PBEsol predicts that Ta vacancy transport along the (101̄1) twin in WC-structured TaN (remark: not checked against measurements) has a barrier height for diffusive migration along [12̄10] of 2.08 eV, a barrier height for diffusive migration along [101̄2̄] of 3.72 eV, a lowest-direction migration energy relative to bulk of 0.20 eV and a migration barrier in the easiest direction minus the bulk's, plus the segregation energy of -0.82 eV.